Calculated properties

PET-OMat-S (machine-learned potential) run on LaYAl2 (space group Fm-3m) finished: Debye characteristic temperature from elastic data = 303.5 K
PBEsol run on CrRu2Rh6 (space group C2/m) finished: Debye characteristic temperature from elastic data = 503.0 K
r2SCAN run on ordered Ba1.5Sr1.5Sn0.5Ge1.5Pb (space group C2) finished: Debye characteristic temperature from elastic data = 196.5 K
PBEsol run on V2WSi6 (space group C222) finished: Debye characteristic temperature from elastic data = 701.3 K
PBEsol run on Ca4BiS2Cl (space group I4/mmm) finished: Debye characteristic temperature from elastic data = 311.1 K
r2SCAN run on Hg2PbZn3S6 (space group P1), fixed Zn3CdHg2S6 cell finished: Debye characteristic temperature from elastic data = 162.6 K
r2SCAN run on TiRhCu2Ni2 (space group Imm2) finished: Debye characteristic temperature from elastic data = 454.0 K
LDA run on PbBaO2 (space group P4/mmm) finished: Debye characteristic temperature from elastic data = 282.4 K
PET-MAD-S 1.6 (machine-learned potential) run on Pd (space group Fm-3m) finished: Debye characteristic temperature from elastic data = 249.1 K; vs experiment: Debye temperature 275 K
r2SCAN run on α-molybdenum diboride finished: Debye characteristic temperature from elastic data = 774.2 K; vs experiment: MoB2 (phase not stated): Debye temperature 534 K (calorimetric, low-temperature heat capacity)
SevenNet-l3i5 (machine-learned potential) run on Sn2Ir2Mg (space group Pmmn) finished: Debye characteristic temperature from elastic data = 209.9 K
PBEsol run on AgAu (space group I41/amd), starting from the I41/amd structure finished: Debye characteristic temperature from elastic data = 197.5 K
PBEsol run on TiZr2C2 (space group Immm), on the lattice of HfZr2C2 finished: Debye characteristic temperature from elastic data = 549.5 K
r2SCAN run on AlCuMg2Te4 (space group I-42m) finished: Debye characteristic temperature from elastic data = 216.3 K
PET-OMat-S (machine-learned potential) run on ordered Sc0.625Ga0.375N (space group Cmmm) finished: Debye characteristic temperature from elastic data = 729.4 K
r2SCAN run on CsKGe2As2 (space group P3m1) finished: Debye characteristic temperature from elastic data = 237.4 K
r2SCAN run on Mn2MgSSe2 (space group Imm2) (remark: not the ground state) finished: Debye characteristic temperature from elastic data = 245.8 K, reciprocal of the direction-averaged inverse hole effective mass = 0.450 mₑ
N12 run on Ac2MgO4 (space group I4/mmm) finished: Debye characteristic temperature from elastic data = 408.6 K
LDA run on Ta2Re (space group I4/mmm) finished: Debye characteristic temperature from elastic data = 352.2 K
r2SCAN run on RhIrMoTa (space group Pmmm) finished: Debye characteristic temperature from elastic data = 391.3 K
r2SCAN run on Ni4IrCu2 (space group C2/m) finished: Debye characteristic temperature from elastic data = 418.3 K
r2SCAN run on GaRu4Y4 (space group C2/m) finished: Debye characteristic temperature from elastic data = 262.1 K
LDA run on HgLi2SiS2Se2 (space group Fmm2) finished: Debye characteristic temperature from elastic data = 233.9 K
PBEsol run on Ni2Mg (space group Pnma) finished: Debye characteristic temperature from elastic data = 439.6 K
r2SCAN run on Hf6TaZr (space group Amm2) finished: Debye characteristic temperature from elastic data = 206.7 K
PBEsol run on ZnCd2Mg3Se6 (space group P3m1) finished: Debye characteristic temperature from elastic data = 211.6 K
PBEsol run on AlNb2 (space group I4/mmm) finished: Debye characteristic temperature from elastic data = 370.2 K
r2SCAN run on ScAgS2 (space group P3m1) finished: Debye characteristic temperature from elastic data = 266.9 K
PBEsol run on SrIn2S4 (strontium indium sulfide) (space group I422) finished: Debye characteristic temperature from elastic data = 245.4 K
r2SCAN run on VGe2 (vanadium digermanide) (space group I4/mmm) finished: Debye characteristic temperature from elastic data = 526.1 K
PBEsol run on SnNiCo (space group F-43m) (remark: not the ground state) finished: Debye characteristic temperature from elastic data = 238.7 K
SOGGA run on MnRhTe (space group F-43m) finished: Debye characteristic temperature from elastic data = 235.3 K